Simulation summary

β-Ti3Au (Pm-3n), Pb substituting for Au, 1 in 8 / rev-vdW-DF2 (remark: doubtful: it includes the strain energy of another functional's geometry) / ΔE_sub 1.59 eV
orthorhombic BeSiN2 (Pna21), Co substituting for Si, 1 in 8 / TM (remark: doubtful: it includes the strain energy of another functional's geometry) / ΔE_sub 6.47 eV